Computed values

| formula | symmetry | system | method | remark | result | observed |
|---|---|---|---|---|---|---|
| NiPdIn2 | Pmm2 | - | DFT-HSE06 | - | V/N 16.4 A^3/atom | - |
| CoW | Pm-3m | on the lattice of CoFe | DFT (LDA) | - | electronic density of states near the Fermi level (within about 0.2 eV) 1.318 states/eV per atom; average Fermi velocity 4.623 10⁵ m/s; largest local spin magnetic moment μ_spin 0.000 Bohr magnetons | - |
| chalcopyrite CuAlTe₂ | - | - | DFT-HSE06 | - | theoretical E_gap 2.20 eV | band gap = 2.06 eV (approximate) |
| MoSn₂S₆ | P3̄1m | - | DFT (LDA) | doubtful: it includes the strain energy of another functional's geometry | formation energy per atom -0.53 eV atom⁻¹ | - |
| La₂Pd₄P₃ | I4̄m2 | - | DFT-HSE06 | without LO-TO splitting | highest optical phonon frequency at Γ 370 cm^-1 | - |
| CdMnO₃ | I4/mcm | - | DFT-PBEsol | not the ground state | formation energy per atom -1.42 eV atom⁻¹ | - |
| Ta₃Co₇FeAl | P3m1 | - | PBEsol+DMFT | - | long-time d-shell moment in the paramagnet (maximum over sites) 1.073 Bohr magnetons; largest instantaneous d-shell magnetic moment 2.049 Bohr magnetons; effective mass enhancement 1.641 | - |
| Ru₇Pt | Fmm2 | - | GFN1-xTB (tight binding) | without LO-TO splitting | highest optical phonon frequency at Γ 186 cm^-1 | - |
| BaYLiSe₃ | P2₁/m | - | evGW0@r²SCAN | - | theoretical minimum vertical band gap 2.762 eV | - |
| SrHg₅P₄ | P3̄m1 | - | DFT-HSE06 | - | electronic density of states near the Fermi level (within about 0.2 eV) 0.165 states/eV per atom | - |
| TiNBr | R3̄m | (0001)-plane biaxial strain: +1.5%, cell clamped out of plane | rev-vdW-DF2 | - | E_strain 4.817 meV/atom; mean in-plane normal stress in the tension-positive convention 3.169 GPa | - |
| Ti5Ru7 | P-3m1 | - | SevenNet-l3i5 (machine-learned potential) | - | elastic stiffness coefficient c11 261.9 GPa; elastic stiffness coefficient c12 196.2 GPa; elastic stiffness coefficient c13 162.6 GPa; elastic stiffness coefficient c33 254.7 GPa; elastic stiffness coefficient c44 -0.52 GPa | - |
| Ni₄B | R3̄m | - | DFT-r2SCAN | - | formation energy per atom 0.00 eV atom⁻¹ | - |
| Li3TaS3Te | R3m | - | DFT-r2SCAN | - | V/N 29.4 A^3/atom | - |
| ZrRhAl₅ | P4/mmm | (100) plane strained biaxially by -2.4% | DFT-r2SCAN | doubtful | E_strain 19.07 meV/atom | - |
| CsNa2As | Fm-3m | - | DFT-HSE06 | - | theoretical minimum vertical band gap 1.187 eV; reciprocal of the direction-averaged inverse hole effective mass 0.265 m_0 | - |
| MnCu₂Ga | P4/mmm | - | DFT-HSE06 | not the ground state; doubtful: it includes the strain energy of another functional's geometry | formation energy per atom -0.08 eV atom⁻¹ | - |
| Sr4TiCoO8 | Cmmm | at 8 GPa | DFT-PBEsol | - | V/N 12.1 A^3/atom | - |
| Sr₂LuBiO₆ | C2/m | - | DFT-HSE06 | - | theoretical E_gap 3.50 eV | - |
| Ga7Ge5 | Cm | - | r²SCAN+rVV10 | doubtful: it includes the strain energy of another functional's geometry | formation energy per atom 0.19 eV atom⁻¹ | - |
| ScCd2Zn | Fm-3m | - | PET-MAD-S 1.6 (machine-learned potential) | - | K0 76 GPa | - |
| CuAgSi₄As₆ | Cm | with the lattice vectors of CuAgSi₄P₆ | DFT-PBEsol | doubtful: a control may not isolate what it is meant to, or may not be quite as described | average nearest-neighbour interatomic distance 2.272 angstrom; mean distance d_avg of the 4 nearest atoms from the As site 2.314 angstrom | - |
| C2H8AtN | C2/m | - | r²SCAN+D4 | - | theoretical E_gap 4.23 eV | - |
| SrTl2Se2O8 | R-3m | - | SevenNet-0 (machine-learned potential) | - | VRH shear modulus G 3.16 GPa; Young's modulus E in the Hill approximation 8.80 GPa; elastic stiffness coefficient c11 29.86 GPa; elastic stiffness coefficient c12 26.66 GPa; elastic stiffness coefficient c13 4.89 GPa; elastic stiffness coefficient c33 13.15 GPa | - |
| Pt3AgCu4In4 | P3m1 | - | AM05 | - | electronic density of states near the Fermi level (within about 0.4 eV) 0.319 states/eV per atom | - |
| Ca₄As₂HBr | R3̄m | - | DFT (LDA) | - | V/N 23.2 A^3/atom | - |
| C₆H₄Br₂O₂Te | Pc | - | rVV10 | - | theoretical minimum vertical band gap 1.964 eV | - |
| Ti₂Ir₃Ni₂Al₃ | P4mm | - | PET-OMat-S (machine-learned potential) | - | wavenumber of the lowest-lying optical phonon at the Brillouin zone centre (negative if imaginary) 51.94 cm^-1 | - |
| In₅As₂P₂Sb | P1 | P1 ordering, 44% unlike pairs | DFT-HSE06 | - | relative energy vs. the P1 ordering with 67% heteroatomic pairs 2.262 meV/atom | - |
| TaMoN2 | Pmm2 | Pmm2 order with 33% unlike pairs | DFT-PBEsol | - | electronic density of states near the Fermi level (within about 0.4 eV) 0.390 states/eV per atom; relative energy vs. the Pmm2 ordering with 17% heteroatomic pairs 0.281 meV/atom | - |
| InAl3As3Sb | Amm2 | - | AK13 | - | electron effective mass m* 0.16 m_0 | - |
| Sn₃GeTe₄ | P2/c | - | DFT-PBEsol | - | a-axis lattice constant 7.582 angstrom; unit-cell parameter b 8.731 angstrom; cell parameter along the c axis 7.564 angstrom; crystallographic density Dx 6.605 g/cm^3; average nearest-neighbour interatomic distance 3.036 angstrom; conventional-cell β 109.4 deg | - |